Computed values

Crystal & Symmetry & Case & Functional & Remark & Result \\
\hline
Ba2TiPbO6 & P4/mmm & - & DFT (PBE) & - & density of states at the Fermi level 0.023 states/eV per atom; shear modulus (Hill average) 77.94 GPa; Young's modulus (Hill average) 192.9 GPa; elastic constant C11 230.6 GPa; elastic constant C12 72.78 GPa; elastic constant C13 68.06 GPa \\
TaZn2 & Fd-3m & +1% uniaxial strain along [111], other dimensions held & LDA (VWN) & - & density of states at the Fermi level 0.397 states/eV per atom \\
HfWS$_{3}$Se & P3m1, trigonal & - & vdW-DF-cx & - & density of states at the Fermi level 0.249 states/eV per atom \\
delta′-NbN & P63/mmc & started as NiAs type & AM05 & - & density of states at the Fermi level 0.287 states/eV per atom; mean Fermi velocity 4.530 10⁵ m/s; energy relative to the P63/mmc structure 122.3 meV/atom \\
delta-HfN & - & - & r2SCAN+rVV10 & - & density of states at the Fermi level 0.295 states/eV per atom; mean Fermi velocity 11.26 10⁵ m/s \\
delta′-Ti$_{2}$N & I4$_{1}$/amd, tetragonal & +1.5% biaxial strain in the (001) plane & DFT (r2SCAN) & - & density of states at the Fermi level 0.460 states/eV per atom; energy relative to the unstrained cell 8.001 meV/atom; mean in-plane stress, positive in tension 6.531 GPa \\
MgCrO$_{2}$ & R$\bar{3}$m, rhombohedral & - & DFT (PBEsol) & not the ground state & density of states at the Fermi level 0.405 states/eV per atom; mean Fermi velocity 3.059 10⁵ m/s; spin polarisation near the Fermi level -26.72 % \\
Ni$_{2}$AgSn & Fm$\bar{3}$m, cubic & +2.4% biaxial strain in the (111) plane, other dimensions held & revPBE & - & density of states at the Fermi level 0.629 states/eV per atom; mean Fermi velocity 5.729 10⁵ m/s \\
MgCuSe$_{2}$ & P3m1, trigonal & +4.5% shear strain between [11-20] and [0001] & PW91 & - & density of states at the Fermi level 0.608 states/eV per atom; mean Fermi velocity 3.213 10⁵ m/s \\
WReO6 & P4/mmm & at 9 GPa & vdW-DF-cx & - & density of states at the Fermi level 0.158 states/eV per atom \\
TiMoAl$_{6}$ & P4/mmm, tetragonal & - & DFT (PBEsol) & - & density of states at the Fermi level 0.345 states/eV per atom \\
Ti$_{2}$Se$_{3}$Te & P3m1, trigonal & -0.5% biaxial strain in the (0001) plane & DFT (LDA) & - & density of states at the Fermi level 0.474 states/eV per atom; energy relative to the unstrained cell 0.479 meV/atom; mean in-plane stress, positive in tension -0.577 GPa \\
Co2Cu2InAl & P-6m2 & - & DFT (PBE) & - & density of states at the Fermi level 0.527 states/eV per atom; spin polarisation near the Fermi level -19.79 %; largest spin moment on one atom 1.068 μB \\
NiMoP & P$\bar{6}$2m, hexagonal & - & DFT (PBE) & - & density of states at the Fermi level 0.903 states/eV per atom \\
YGa$_{2}$ & P6/mmm, hexagonal & - & BLYP & - & density of states at the Fermi level 0.417 states/eV per atom; mean Fermi velocity 5.985 10⁵ m/s \\
Cu$_{3}$CoNi$_{2}$P$_{3}$ & Amm2, orthorhombic & -1.5% biaxial strain in the (010) plane & MS2 & - & density of states at the Fermi level 0.508 states/eV per atom \\
LuZrPtAu$_{3}$ & Cm, monoclinic & - & revPBE & - & density of states at the Fermi level 0.364 states/eV per atom \\
TiNbN$_{2}$ & P3m1, trigonal & - & DFT (r2SCAN) & - & density of states at the Fermi level 0.671 states/eV per atom; mean Fermi velocity 3.088 10⁵ m/s \\
NiS & Fm$\bar{3}$m, cubic & - & BLYP & - & density of states at the Fermi level 0.781 states/eV per atom; mean Fermi velocity 6.156 10⁵ m/s \\
Sn$_{4}$Ge$_{3}$C & P$\bar{4}$3m, cubic & - & RPBE & - & density of states at the Fermi level 0.117 states/eV per atom \\
TaSiC$_{2}$ & P$\bar{4}$m2, tetragonal & - & DFT (r2SCAN) & - & density of states at the Fermi level 0.494 states/eV per atom; mean Fermi velocity 4.172 10⁵ m/s \\
B1 AgF & - & - & DFT (r2SCAN) & - & density of states at the Fermi level 0.080 states/eV per atom \\
Ti$_{3}$S$_{4}$Se$_{2}$ & P$\bar{3}$m1, trigonal & - & rev-vdW-DF2 & - & density of states at the Fermi level 0.175 states/eV per atom \\
Nb$_{2}$Se$_{5}$ & Cmmm, orthorhombic & - & DFT (r2SCAN) & doubtful & density of states at the Fermi level 0.801 states/eV per atom \\
RuSi$_{2}$ & Fm$\bar{3}$m, cubic & on the lattice of CoSi2 & DFT (r2SCAN) & - & density of states at the Fermi level 0.613 states/eV per atom; mean Fermi velocity 6.434 10⁵ m/s; elastic constant C11 356.0 GPa; elastic constant C12 392.8 GPa; elastic constant C44 -34.97 GPa \\
face-centered cubic Mo & - & - & DFT (PBE) & - & density of states at the Fermi level 1.282 states/eV per atom; mean Fermi velocity 5.327 10⁵ m/s; energy relative to the bcc structure 428.4 meV/atom \\
Zr$_{4}$Al$_{2}$CO & P$\bar{3}$m1, trigonal & - & DFT (PBE) & - & density of states at the Fermi level 0.465 states/eV per atom \\
Rb$_{2}$TaCl$_{6}$ & Fm$\bar{3}$m, cubic & - & WC & - & density of states at the Fermi level 1.333 states/eV per atom \\
TaMo & Cmmm & - & DFT (PBE) & - & density of states at the Fermi level 0.717 states/eV per atom; mean Fermi velocity 6.515 10⁵ m/s; shear modulus (Hill average) 79.83 GPa; Young's modulus (Hill average) 214.3 GPa; Poisson's ratio (Hill average) 0.342; longitudinal speed of sound in a polycrystal 4.944 km/s \\
WReS$_{2}$Se$_{2}$ & P$\bar{6}$m2, hexagonal & - & optB88-vdW & - & density of states at the Fermi level 0.491 states/eV per atom; largest spin moment on one atom 0.000 μB \\
LaCuO$_{2}$ & P3m1, trigonal & - & rSCAN & - & density of states at the Fermi level 0.082 states/eV per atom \\
Zn6PAs3 & R-3m & - & DFT (PBEsol) & - & density of states at the Fermi level 0.183 states/eV per atom \\